Computed values

compound	space group	method	result
Ac₃PuRb₄S₈	R3̄m	r2SCAN+rVV10	minimum Pu–S interatomic distance 2.87 Å; minimum Ac–S interatomic distance 2.99 Å; minimum Rb–S interatomic distance 3.36 Å
BeGa₄MnSe₈	P4̄	r2SCAN	minimum Be–Se interatomic distance 2.30 Å; minimum Ga–Se interatomic distance 2.42 Å; minimum Mn–Se interatomic distance 2.50 Å
AgIr₅Y₆	Immm	r2SCAN	minimum Y–Ir interatomic distance 2.95 Å; minimum Y–Ag interatomic distance 3.01 Å
SrCo2Sb2	I4/mmm	r2SCAN	minimum Co–Sb interatomic distance 2.50 Å; minimum Sr–Sb interatomic distance 3.47 Å